Simulation summary

Task: estimate the DFT-r2SCAN result for Ca₃Ni₄Si₄ (#217).
Answer: atomic volume 17 A^3/atom